First-principles data

At the strained cells' stresses (r2SCAN) level, Cu4TiSe4 (space group R3m) (temperature: 900, bands: hse06, carriers: electrons, doping: 19) shows a longitudinal (P-wave) modulus fed into AMSET of 89 GPa.
According to strained cells' stresses (r2SCAN), ZnSb2 (space group P2_1/c) (temperature: 900, bands: hse06, carriers: electrons, doping: 19) has a longitudinal (P-wave) modulus fed into AMSET of 77 GPa.
At the strained cells' stresses (r2SCAN) level, wurtzite silicon carbide (temperature: 300, bands: hse06, carriers: holes, doping: 19) shows a longitudinal (P-wave) modulus fed into AMSET of 496 GPa.
At the strained cells' stresses (r2SCAN+rVV10) level, BeTe (beryllium telluride) (space group F-43m) (temperature: 900, bands: hse06, carriers: electrons, doping: 19) shows a longitudinal (P-wave) modulus fed into AMSET of 118 GPa.
At the strained cells' stresses (r2SCAN+rVV10) level, α-magnesium silver antimonide (temperature: 900, bands: hse06, carriers: holes, doping: 19) shows a longitudinal (P-wave) modulus fed into AMSET of 94 GPa.
According to strained cells' stresses (r2SCAN+rVV10), As4S3 (tetraarsenic trisulfide) (space group R3m) (temperature: 600, bands: hse06, carriers: holes, doping: 21) has a longitudinal (P-wave) modulus fed into AMSET of 24 GPa.
According to strained cells' stresses (r2SCAN), GeO2 (space group I41/amd) (temperature: 300, bands: hse06, carriers: electrons, doping: 19) has a longitudinal (P-wave) modulus fed into AMSET of 333 GPa.
According to strained cells' stresses (r2SCAN+U), Cu2ZnO4 (space group I4_1/amd) has a longitudinal (P-wave) modulus fed into AMSET of 152 GPa.
At the strained cells' stresses (r2SCAN) level, HgS (mercury sulfide) (space group C2/c) (temperature: 600, bands: hse06, carriers: electrons, doping: 19) shows a longitudinal (P-wave) modulus fed into AMSET of 32 GPa.
According to strained cells' stresses (r2SCAN+rVV10), Ba2HfTe4 (space group Pbam) (temperature: 900, bands: hse06, carriers: electrons, doping: 19) has a longitudinal (P-wave) modulus fed into AMSET of 60 GPa.
According to strained cells' stresses (r2SCAN+rVV10), Sr4PtBi2 (space group I-42d) (temperature: 900, bands: hse06, carriers: electrons, doping: 19) has a longitudinal (P-wave) modulus fed into AMSET of 57 GPa.
At the strained cells' stresses (r2SCAN+rVV10) level, Sb2Te3 (antimony telluride) (space group C2/m) (temperature: 600, bands: hse06, carriers: electrons, doping: 19) shows a longitudinal (P-wave) modulus fed into AMSET of 49 GPa.
According to strained cells' stresses (r2SCAN+rVV10), Pb2PoTe (space group Fd-3m) (temperature: 300, bands: hse06, carriers: holes, doping: 19) has a longitudinal (P-wave) modulus fed into AMSET of 78 GPa.
At the strained cells' stresses (r2SCAN+rVV10) level, Sn13Te10S3 (space group R3) (temperature: 300, bands: hse06, carriers: holes, doping: 19) shows a longitudinal (P-wave) modulus fed into AMSET of 60 GPa.
According to strained cells' stresses (r2SCAN+rVV10), InGe2SbTe6 (space group R3) (temperature: 600, bands: hse06, carriers: holes, doping: 19) has a longitudinal (P-wave) modulus fed into AMSET of 45 GPa.
According to strained cells' stresses (r2SCAN+rVV10), In3AsSe6 (space group P-1) has a longitudinal (P-wave) modulus fed into AMSET of 41 GPa.